DFT results

When Ag2ThF6 (Immm) is calculated with r2SCAN with spin–orbit coupling, the valence-band spin splitting is 0.00 meV, the valence-band spin-splitting strength αv is 0.00 eV Å, the spin splitting ΔCB is 0.00 meV and the conduction-band spin-splitting constant α is 0.00 eV Å.
When KSc(SeO4)2 (C2/m) is calculated with r2SCAN with spin–orbit coupling, the valence-band spin splitting is 0.00 meV, the valence-band spin-splitting strength αv is 0.00 eV Å, the spin splitting ΔCB is 0.00 meV and the conduction-band spin-splitting constant α is 0.00 eV Å.
When C15H14O6 (P21) is calculated with r2SCAN with spin–orbit coupling, the valence-band spin splitting is 2 meV and the spin splitting ΔCB is 0.00 meV.
When Hf2ON2 (P1) is calculated with r2SCAN with spin–orbit coupling, the valence-band spin splitting is 22 meV and the spin splitting ΔCB is 0.00 meV.
We ran r2SCAN with spin–orbit coupling on CsPbNpO6 (Imma) and found that its valence-band spin splitting is 0.00 meV, its valence-band spin-splitting strength αv is 0.00 eV Å, its spin splitting ΔCB is 0.00 meV and its conduction-band spin-splitting constant α is 0.00 eV Å.
When C12HNF10 (C2) is calculated with r2SCAN with spin–orbit coupling, the valence-band spin splitting is 0.00 meV and the spin splitting ΔCB is 0.00 meV.
We ran r2SCAN with spin–orbit coupling on yellow-phase cesium lead triiodide and found that its valence-band spin splitting is 0.00 meV, its valence-band spin-splitting strength αv is 0.00 eV Å, its spin splitting ΔCB is 0.00 meV and its conduction-band spin-splitting constant α is 0.00 eV Å.
We ran r2SCAN with spin–orbit coupling on CsLiBaF4 (Cmcm) and found that its valence-band spin splitting is 0.00 meV, its valence-band spin-splitting strength αv is 0.00 eV Å, its spin splitting ΔCB is 0.00 meV and its conduction-band spin-splitting constant α is 0.00 eV Å.
We ran r2SCAN with spin–orbit coupling on Li2BaBe4O6 (P4/ncc) and found that its valence-band spin splitting is 0.00 meV, its valence-band spin-splitting strength αv is 0.00 eV Å, its spin splitting ΔCB is 0.00 meV and its conduction-band spin-splitting constant α is 0.00 eV Å.
We ran r2SCAN with spin–orbit coupling on C30H32N2 (P-1) and found that its valence-band spin splitting is 0.00 meV, its valence-band spin-splitting strength αv is 0.00 eV Å, its spin splitting ΔCB is 0.00 meV and its conduction-band spin-splitting constant α is 0.00 eV Å.
When Ca2ZnP2 (Cmc21) is calculated with r2SCAN with spin–orbit coupling, the valence-band spin splitting is 0.00 meV, the valence-band spin-splitting strength αv is 0.05 eV Å and the spin splitting ΔCB is 0.00 meV.
We ran r2SCAN with spin–orbit coupling on Nb3SBr3Cl4 (P3m1) and found that its valence-band spin splitting is 0.00 meV, its spin splitting ΔCB is 0.00 meV and its conduction-band spin-splitting constant α is 0.06 eV Å.
When Li3Tl3CdBr8 (R-3m) is calculated with r2SCAN with spin–orbit coupling, the valence-band spin splitting is 0.00 meV, the valence-band spin-splitting strength αv is 0.00 eV Å, the spin splitting ΔCB is 0.00 meV and the conduction-band spin-splitting constant α is 0.00 eV Å.
When Ce(AsO4)Cl (C2/m) is calculated with r2SCAN with spin–orbit coupling, the valence-band spin splitting is 0.00 meV, the valence-band spin-splitting strength αv is 0.00 eV Å, the spin splitting ΔCB is 0.00 meV and the conduction-band spin-splitting constant α is 0.00 eV Å.
We ran r2SCAN with spin–orbit coupling on DBTTF (P-1) and found that its valence-band spin splitting is 0.00 meV, its valence-band spin-splitting strength αv is 0.00 eV Å, its spin splitting ΔCB is 0.00 meV and its conduction-band spin-splitting constant α is 0.00 eV Å.
When RbSH·H2O (Cmc21) is calculated with r2SCAN with spin–orbit coupling, the valence-band spin splitting is 0.00 meV and the spin splitting ΔCB is 0.00 meV.